Simulation summary

formula; symmetry; case; theory; remark; result
AgSb2AlS5; P3m1, No. 156; -; r²SCAN+rVV10; -; "calculated density 4.775 g cm⁻³; average nearest-neighbour interatomic distance 2.582 Å; length of lattice vector a 3.759 Å; unit-cell parameter c 15.31 Å; average distance from the S site to its first coordination shell 2.698 Å"
Si2CGe; I-42d, No. 122; +2% (001) biaxial strain, out-of-plane dimension fixed; PBEsol; doubtful: the gap is so narrow that the bands may be inverted; mh* (harmonic average over directions) 0.481 m0
CdScSi; P-6m2, No. 187; -; PET-OMat-S (machine-learned potential); -; bulk modulus B 72 GPa
Lu2SSe2; P-6m2, No. 187; -; MACE-MPA-0 (machine-learned potential); -; bulk modulus B 61 GPa
Cu3TaSe4; P-43m; -; HSE06; -; calculated direct gap Eg,dir 2.978 eV
Zr2HfO6; C2, No. 5; -2.4% [100] uniaxial strain; PBE; -; mean atomic volume 25.2 Å^3/atom
TiZrBa2O6; P4/mmm, No. 123; -; PBE; -; "length of lattice vector a 5.830 Å; unit-cell parameter c 4.160 Å; calculated density 5.986 g cm⁻³; average nearest-neighbour interatomic distance 2.206 Å; shortest O–neighbor distance in the first coordination shell 1.998 Å; maximum first-shell bond length around oxygen 2.125 Å"
AlB2N3; Cmc21, No. 36; shear strain of +1.2% between the [010] and [001] directions; PBE; -; "average nearest-neighbour interatomic distance 1.616 Å; shortest B–neighbor distance in the first coordination shell 1.557 Å; maximum first-shell bond length around boron 1.649 Å"